transition-state theory on r2SCAN+rVV10 gives the reaction O-H* + HfCp(OMe)3 → O-Hf(OMe)3* + CpH (HfCp(OMe)3 = (cyclopentadienyl)trimethoxohafnium) on SiOCH model surface of methylated a-SiO2 (2.8 Si-CH3/nm², 1.4 OH/nm²) (1.45 nm² surface unit cell, gas-phase pressure of 10 Pa) (remark: this method missed its lab check on sticking probabilities; one patch of a glass that a learned potential made; the slab may have a lower form; with estimated vibrations) a base-10 logarithm of the per-site net rate in s⁻¹ at 150 °C, assuming no competing reactions of -2.9, a base-10 logarithm of the per-site net rate in s⁻¹ at 250 °C, assuming no competing reactions of -3.2, a base-10 logarithm of the per-site net rate in s⁻¹ at 350 °C, assuming no competing reactions of -3.4 and a base-10 logarithm of the per-site net rate in s⁻¹ at 450 °C, assuming no competing reactions of -3.6.